Y3Sc2InSb6 in P3m1
functional: PET-OMAD-S (machine-learned potential)
volume: 27.1 Å³/atom

ZrAgZnC2 in I-4m2, biaxial ε∥ = -1.6%, (001) plane
functional: revPBE
volume: 19.1 Å³/atom

CsKCl2 in R-3m, -0.5% biaxial strain in the (0001) plane
functional: SevenNet-0+D3(BJ) (machine-learned potential)
volume: 36.1 Å³/atom

CuSbF4 in Cmmm, external pressure of 4 GPa
functional: PBEsol
volume: 14.0 Å³/atom